{"formula": "Bi2OS2", "sg": "P4/nmm", "xc": "HSE12", "onset of strong absorption (10 per μm) [eV]": 2.028, "reflectance at 589 nm [%]": 40.10, "refractive index at 589 nm": 4.382, "extinction coefficient at 589 nm": 0.543, "refractive index at 193 nm": 1.678, "extinction coefficient at 193 nm": 2.533}
{"formula": "CaAg2SiS4", "sg": "I222", "xc": "HSE06", "onset of strong absorption (10 per μm) [eV]": 3.400, "reflectance at 589 nm [%]": 19.25, "refractive index at 589 nm": 2.563, "extinction coefficient at 589 nm": 0.006, "refractive index at 193 nm": 2.349, "extinction coefficient at 193 nm": 1.598}
{"formula": "ordered In0.2Al0.2Ga0.6Sb", "sg": "Cm", "xc": "r2SCANh", "onset of strong absorption (10 per μm) [eV]": 2.013, "reflectance at 589 nm [%]": 41.37, "refractive index at 589 nm": 4.510, "refractive index at 193 nm": 0.967, "extinction coefficient at 193 nm": 2.519}
{"formula": "Lu2NbO8V", "sg": "I-4m2", "xc": "SCAN+rVV10", "onset of strong absorption (10 per μm) [eV]": 4.133, "reflectance at 589 nm [%]": 14.19, "refractive index at 589 nm": 2.209, "extinction coefficient at 589 nm": 0.000, "refractive index at 193 nm": 2.289, "extinction coefficient at 193 nm": 1.059}
{"formula": "AgCsS2Zn", "sg": "Cmme", "xc": "PBEsol", "onset of strong absorption (10 per μm) [eV]": 2.987, "reflectance at 589 nm [%]": 21.18, "refractive index at 589 nm": 2.705, "extinction coefficient at 589 nm": 0.004, "refractive index at 193 nm": 1.792, "extinction coefficient at 193 nm": 1.630}
{"formula": "HfMgO5Ti", "sg": "Cmc21", "xc": "HSE06", "onset of strong absorption (10 per μm) [eV]": 5.368, "reflectance at 589 nm [%]": 10.86, "refractive index at 589 nm": 1.983, "extinction coefficient at 589 nm": 0.000, "refractive index at 193 nm": 2.006, "extinction coefficient at 193 nm": 0.809}
{"formula": "AgGaP2S6", "sg": "C2", "xc": "rev-vdW-DF2", "onset of strong absorption (10 per μm) [eV]": 2.587, "reflectance at 589 nm [%]": 27.58, "refractive index at 589 nm": 3.202, "extinction coefficient at 589 nm": 0.164, "refractive index at 193 nm": 2.543, "extinction coefficient at 193 nm": 2.042}
{"formula": "NaS2Sb", "sg": "C2/m", "xc": "LAK", "onset of strong absorption (10 per μm) [eV]": 2.249, "reflectance at 589 nm [%]": 33.76, "refractive index at 589 nm": 3.757, "extinction coefficient at 589 nm": 0.236, "refractive index at 193 nm": 1.136, "extinction coefficient at 193 nm": 2.347}